formula	system	method	remark	Si-O bond length (min) [angstrom]	largest bonded Si–O distance [angstrom]
dried a-SiO₂ with strained, exposed Si atoms and 1.4 free OH groups per nm²	surface Si atom (bonded to 4 O; 2.3 Å below the adsorbate-free surface's top heavy atom) beside intact adsorbed TaCl5, coverage = 0.69/nm2	r2SCAN+rVV10	one small patch, and a learned potential made the glass; the surface is metastable, as it has a lower form; at best metastable, as a reacted form is lower; a bond of the surface opens	1.58	1.87